Computed values

compound & symmetry & system & method & Mg vacancy migration barrier along the lowest-energy path (HSE06) [eV] \\
\hline
CaMgTe2 & R-3m & ion: Mg, by: vacancy, directions: 1 & a search for hops corrected in HSE06 (with a learned potential, which alone relaxed some or all structures) & 0.80 \\